{"formula": "ScCoP", "sg": "Pnma", "case": "neutral Sc vacancy, 24-atom cell", "xc": "hybrid DFT (HSE06)", "mean density of states in a window of roughly ±0.4 eV centred on E_F [states/eV per atom]": 0.439}
{"formula": "Ba2TaS2Se2", "sg": "I4/mmm", "case": "neutral S-on-Se antisite, 35-atom cell", "xc": "DFT (PBEsol)", "mean density of states in a window of roughly ±0.4 eV centred on E_F [states/eV per atom]": 0.372}
{"formula": "Z phase (CrNbN)", "case": "W-on-Cr substitution, substitution level 1/8", "xc": "optB88-vdW", "mean density of states in a window of roughly ±0.4 eV centred on E_F [states/eV per atom]": 0.396}
{"formula": "Ba3FeNb2O9", "sg": "P-3m1", "case": "Ti substituting for Nb, 1 in 6", "xc": "DFT (PBEsol)", "mean density of states in a window of roughly ±0.4 eV centred on E_F [states/eV per atom]": 0.169, "spin polarization near the Fermi level [%]": -99.68, "total magnetic moment per cell [μ_B]": 13, "largest local magnetic moment (spin contribution) [μ_B]": 3.680}
{"formula": "MoZr2Hf2C5", "sg": "R3m", "case": "neutral C monovacancy (site 1 of 5), simulation box of 30 atoms", "xc": "DFT (PBEsol)", "mean density of states in a window of roughly ±0.4 eV centred on E_F [states/eV per atom]": 0.270}
{"formula": "MoZr4HfN6", "sg": "P3m1", "case": "Ta-on-Zr substitution (site 1 of 4), substitution level 1/16", "xc": "r2SCAN+SOC", "mean density of states in a window of roughly ±0.4 eV centred on E_F [states/eV per atom]": 0.332}
{"formula": "Co3Sc2Si", "sg": "P63/mmc", "xc": "PBEsol+SOC", "mean density of states in a window of roughly ±0.4 eV centred on E_F [states/eV per atom]": 0.944}
{"formula": "Ga3Au4La", "sg": "P4/mmm", "xc": "DFT (PBEsol)", "mean density of states in a window of roughly ±0.4 eV centred on E_F [states/eV per atom]": 0.439}
{"formula": "Sn2Si4C3Ge3", "sg": "P1", "case": "neutral Sn on the Ge site (next to 3 Si and 1 Sn), simulation box of 24 atoms", "xc": "r2SCAN+SOC", "mean density of states in a window of roughly ±0.4 eV centred on E_F [states/eV per atom]": 0.184}
{"formula": "TaTiC", "sg": "R3m", "case": "Sc-on-Ta substitution (site 1 of 2), substitution level 1/8", "xc": "DFT (r2SCAN)", "mean density of states in a window of roughly ±0.4 eV centred on E_F [states/eV per atom]": 0.577}
{"formula": "Ir3Si", "sg": "I4/mcm", "case": "Pb-on-Si substitution, substitution level 1/8", "xc": "hybrid DFT (HSE06)", "mean density of states in a window of roughly ±0.4 eV centred on E_F [states/eV per atom]": 0.388}
{"formula": "W12V14Ti", "sg": "I4/mmm", "xc": "optB86b-vdW", "mean density of states in a window of roughly ±0.4 eV centred on E_F [states/eV per atom]": 1.068}
{"formula": "BiLa14Mg", "sg": "P4/mmm", "case": "neutral native La interstitial, simulation box of 32 atoms", "xc": "DFT (r2SCAN)", "mean density of states in a window of roughly ±0.4 eV centred on E_F [states/eV per atom]": 1.248}
{"formula": "V8Ta3Hf", "sg": "P3m1", "case": "neutral vanadium on the Ta site (next to 1 Hf, 3 Ta and 12 V), simulation box of 36 atoms", "xc": "DFT (PBEsol)", "mean density of states in a window of roughly ±0.4 eV centred on E_F [states/eV per atom]": 1.176}
{"formula": "Cu6Ni", "sg": "P-1", "xc": "rev-vdW-DF2", "mean density of states in a window of roughly ±0.4 eV centred on E_F [states/eV per atom]": 0.468}
{"formula": "TaSn3S8", "sg": "P2/m", "case": "Se substituting for S (site 1 of 4), 1 in 16", "xc": "r2SCAN-L", "mean density of states in a window of roughly ±0.4 eV centred on E_F [states/eV per atom]": 0.171}
{"formula": "Al2CoFe", "sg": "I41/amd", "case": "Ni-on-Fe substitution, Ni doping level: 25%", "xc": "DFT (r2SCAN)", "remark": "doubtful: the cells may be in different spin or electronic states, so their differences needn't come from the stated change", "mean density of states in a window of roughly ±0.4 eV centred on E_F [states/eV per atom]": 0.499, "spin polarization near the Fermi level [%]": -1.05, "total magnetic moment per cell [μ_B]": 0.438, "largest local magnetic moment (spin contribution) [μ_B]": 0.561}
{"formula": "Pd6ScLa", "sg": "P4/mmm", "case": "neutral Sc monovacancy, simulation box of 32 atoms", "xc": "HISS", "mean density of states in a window of roughly ±0.4 eV centred on E_F [states/eV per atom]": 0.261}
{"formula": "Fe3Ti2Sc", "sg": "P4/mmm", "xc": "hybrid DFT (HSE06)", "mean density of states in a window of roughly ±0.4 eV centred on E_F [states/eV per atom]": 0.300}
{"formula": "La3Au8Al3", "sg": "P-1", "xc": "hybrid DFT (HSE06)", "mean density of states in a window of roughly ±0.4 eV centred on E_F [states/eV per atom]": 0.419}
{"formula": "Al3CuAu2Hf3", "sg": "P31m", "xc": "hybrid DFT (HSE06)", "mean density of states in a window of roughly ±0.4 eV centred on E_F [states/eV per atom]": 0.301}
{"formula": "Ni2TiHf2", "sg": "C2/m", "case": "Pd-on-Ni substitution, substitution level 1/14", "xc": "DFT (r2SCAN)", "remark": "doubtful: the cells may differ in a second way, such as a distortion that only some of them made, so their differences needn't come from the stated change", "mean density of states in a window of roughly ±0.4 eV centred on E_F [states/eV per atom]": 1.002}
{"formula": "AlGa2N2P", "sg": "P3m1", "xc": "hybrid DFT (HSE06)", "mean density of states in a window of roughly ±0.4 eV centred on E_F [states/eV per atom]": 0.050}
{"formula": "Sc6Ru5Sn", "sg": "C2/m", "case": "Lu substituting for Sc (9-fold site), 1 in 12", "xc": "hybrid DFT (HSE06)", "mean density of states in a window of roughly ±0.4 eV centred on E_F [states/eV per atom]": 0.301}
{"formula": "CuYSi", "sg": "P63/mmc", "case": "Sc-on-Y substitution, substitution level 1/8", "xc": "MS1", "mean density of states in a window of roughly ±0.4 eV centred on E_F [states/eV per atom]": 0.423}
{"formula": "Pd3PtLa4", "sg": "Pmm2", "case": "In-on-Pd substitution (site 2 of 3), In doping level: 8.33%", "xc": "hybrid DFT (HSE06)", "mean density of states in a window of roughly ±0.4 eV centred on E_F [states/eV per atom]": 0.624}
{"formula": "Pt2WTiSi4", "sg": "P4/mmm", "case": "Ta-on-Ti substitution, substitution level 1/4", "xc": "DFT (r2SCAN)", "mean density of states in a window of roughly ±0.4 eV centred on E_F [states/eV per atom]": 0.439}
{"formula": "Ca2Ni3CuGa4", "sg": "P-4m2", "xc": "hybrid DFT (HSE06)", "mean density of states in a window of roughly ±0.4 eV centred on E_F [states/eV per atom]": 0.413}
{"formula": "Sr2Cu4GeAs3", "sg": "C222", "xc": "DFT (r2SCAN)", "mean density of states in a window of roughly ±0.4 eV centred on E_F [states/eV per atom]": 0.304}
{"formula": "BaLaAl2Ge2", "sg": "P-3m1", "case": "neutral Al-on-Ge antisite, 54-atom cell", "xc": "DFT (PBEsol)", "remark": "doubtful: the cells may differ in a second way, such as a distortion that only some of them made, so their differences needn't come from the stated change", "mean density of states in a window of roughly ±0.4 eV centred on E_F [states/eV per atom]": 0.460}
{"formula": "Zn6CaSr5", "sg": "C2/m", "xc": "DFT (r2SCAN)", "mean density of states in a window of roughly ±0.4 eV centred on E_F [states/eV per atom]": 0.678}
{"formula": "AlZr4N2", "sg": "Cmcm", "case": "P-on-N substitution, P doping level: 12.5%", "xc": "OFR2", "mean density of states in a window of roughly ±0.4 eV centred on E_F [states/eV per atom]": 0.429}